{"formula": "MnBeSeS", "sg": "Pmm2", "xc": "GGA-PBEsol", "remark": "not the ground state", "density [g/cm³]": 3.837, "mean distance to the nearest neighbour [Å]": 2.232, "lattice constant a [Å]": 3.652, "lattice constant b [Å]": 3.752, "lattice constant c [Å]": 5.525, "mean distance from the Mn site to its 4 nearest neighbours [Å]": 2.432}
{"formula": "LaAgKCsCl6", "sg": "F-43m", "xc": "r²SCAN", "density [g/cm³]": 3.223, "mean distance to the nearest neighbour [Å]": 2.939, "lattice constant a [Å]": 10.92, "mean distance from the La site to its 6 nearest neighbours [Å]": 2.757}